Simulation summary

layered LiCoO2 in R-3m | PBE0 | calculated direct band gap: 5.076 eV
rhombohedral KNbO₃ in R3m, at 6 GPa | PBEsol | lowest optical phonon frequency at Γ (imaginary shown as negative): 151.0 cm-1 | average κ_L at room temperature: 9.968 W/(m·K) | κ_L perpendicular to c at room temperature: 9.862 W/(m·K) | κ_ph ∥ c at room temperature: 10.18 W/(m·K) | directionally averaged lattice thermal conductivity at room temperature without isotope scattering: 10.02 W/(m·K); vs experimental value: KNbO3 (orthorhombic, Amm2) at ambient pressure: thermal conductivity 4 W/(m K)
B2NP in P3m1, at 4.5 GPa | PET-OMat-S (machine-learned potential) | mean atomic volume: 8.6 A^3/atom
pyrite-type FeTe2 in Pa-3 | PBEsol (remark: doubtful) | density of states within about 0.4 eV of the Fermi energy: 0.320 states/eV per atom